First-principles data

GGA-PBEsol predicts that ZrTi3Ni4In2Sb2 (C2) has a mixing enthalpy with respect to I-42d Ti2Ni2InSb and I-42d Zr2Ni2InSb of 12.45 meV per atom.